First-principles data

Formula, System, Functional, Remark, "E(-2/-3) − Ev, 1L-WSe₂ [eV]", (-2/-3) defect level below EC of 1L WSe₂ [eV], -2/-3 trap level above the valence band edge of amorphous HfO₂ [eV], Energy from the -2/-3 transition level up to the amorphous HfO₂ CBM [eV]
near-interface V_W in a-HfO₂/1L WSe₂, "z = 3.2 Å into the ML WSe₂ from interface 1, site with 6 Se nearest neighbours", HSE06+D3(BJ), one site in one model; a metastable level; the carrier is trapped on other atoms nearby; not converged with the cell's size; this method missed its lab check, 1.18, 0.56, 3.54, 2.02